DFT results

Q: What does r²SCAN with HSE06 band edges give for the α-Ga2O3(0001)/Cu2As interface (remark: this method failed its lab check)?
A: The ΦBn is 1.45 eV and the ΦBp is 3.18 eV.

Q: What does r²SCAN+rVV10 with HSE06 band edges give for a Sr(001)/C(111) (diamond type) stack?
A: The ΦBn is 3.58 eV.

Task: estimate the r²SCAN+rVV10 with HSE06 band edges result for a P4/nmm Ta2Se(001) contact on I4/mmm Rb2CaH4(001) (remark: this method failed a lab check: a barrier's change between two metals on one substrate).
Answer: ΦBn 2.86 eV and ΦBp 1.56 eV

Q: What does r²SCAN+rVV10 with HSE06 band edges give for a Pnnm PtGe2(110) contact on P-43m Cu3VS4(110) (remark: this method failed a lab check: a barrier's change between two metals on one substrate)?
A: The ΦBn is 0.85 eV and the ΦBp is 1.16 eV.

Q: What does r²SCAN+rVV10 with HSE06 band edges give for an Im-3m Nb(110) contact on P-4m2 Ga2AsP(100) [zincblende (110)] (remark: this method failed a lab check: a barrier's change between two metals on one substrate)?
A: The ΦBn is 0.84 eV and the ΦBp is 0.92 eV.

Task: estimate the r²SCAN+rVV10 with HSE06 band edges result for a Cmcm ZrSi2(010) contact on I-42m Zr3GeO8(001) (remark: this method failed a lab check: a barrier's change between two metals on one substrate).
Answer: ΦBn 0.68 eV and ΦBp 5.03 eV

Q: What does HSE06 give for interstitial chlorine segregated at the ZrSi2(010)/Si(001) interface (1.69×10¹⁴ cm⁻²) (remark: another sort of site lies lower; a lone dopant may differ; an idealized interface; the same calculation in r2SCAN failed its lab check)?
A: The electron Schottky barrier height is 0.51 eV and the hole Schottky barrier height is 0.64 eV.

Q: What does r²SCAN with HSE06 band edges give for the AlGaSb2(110)/V3Ir interface (remark: this method failed its lab check)?
A: The ΦBn is 0.49 eV and the ΦBp is 0.36 eV.